First-principles data

compound & space group & method & CBM effective mass [m₀] \\
\hline
Ag$_{2}$MgS$_{4}$Si & I$\bar{4}$2m & r²SCAN, without spin-orbit coupling, over all directions & 0.27 \\
Ge$_{3}$O$_{8}$Sn & Immm & HSE06 with spin-orbit coupling where it matters & 0.26 \\
Zn3Al2Se6 & C2 & r²SCAN & 0.18 \\
beta-NaFeO2-type cadmium germanium nitride & - & HSE06 with spin-orbit coupling where it matters, over all directions & 0.19 \\
Ca2In2O5 & Pnma & HSE06 with spin-orbit coupling where it matters, over all directions & 0.38 \\
lithium hexafluorotantalate & R$\bar{3}$ & r²SCAN+rVV10 & 17.44 \\
CaGe(BO3)2 & R-3 & HSE06 with spin-orbit coupling where it matters, over all directions & 1.26 \\
zircon-type ScVO4 & I41/amd & HSE06 with spin-orbit coupling where it matters, over all directions & 1.08 \\
CaGa$_{4}$O$_{7}$ & C2/c & r²SCAN+rVV10 & 0.38 \\
mullite-type Bi$_{2}$Ga$_{4}$O$_{9}$ & - & HSE06 with spin-orbit coupling where it matters, over all directions & 0.74 \\
scheelite-type silver pertechnetate & - & HSE06 with spin-orbit coupling where it matters, over all directions & 1.40 \\
Na$_{2}$O$_{6}$SnTe & P2$_{1}$/c & r²SCAN, without spin-orbit coupling, over all directions & 0.49 \\
Ag$_{2}$SeSiTe$_{2}$ & Cmc2$_{1}$ & r²SCAN+rVV10, without spin-orbit coupling, over all directions & 0.15 \\
AlN$_{4}$PZn$_{2}$ & I$\bar{4}$ & HSE06 with spin-orbit coupling where it matters, over all directions & 0.40 \\
Bi$_{6}$O$_{12}$Te & R$\bar{3}$ & HSE06 with spin-orbit coupling where it matters, over all directions & 1.03 \\
AlInO$_{3}$ & P6$_{3}$/mmc & HSE06 with spin-orbit coupling where it matters, over all directions & 0.30 \\
MoO$_{6}$Sc$_{2}$ & P4$_{2}$/mnm & r²SCAN+U, without spin-orbit coupling, over all directions & 2.72 \\
hexagonal GaInO$_{3}$ & - & HSE06 with spin-orbit coupling where it matters, over all directions & 0.24 \\
In$_{2}$O$_{6}$Sr$_{3}$ & I4/mmm & r²SCAN, without spin-orbit coupling, over all directions & 0.35 \\
Bi2AsS2 & C2/m & r²SCAN, over all directions & 0.24 \\
cubic potassium fluorosilicate & - & r²SCAN+rVV10 & 0.56 \\
double perovskite Ba$_{2}$BiO$_{6}$Y & - & HSE06 with spin-orbit coupling where it matters, over all directions & 0.48 \\
Ga$_{2}$Mg$_{2}$O$_{5}$ & Ima2 & r²SCAN+rVV10 & 0.33 \\
silver tetrathiophosphate & Pmn2$_{1}$ & r²SCAN & 0.25 \\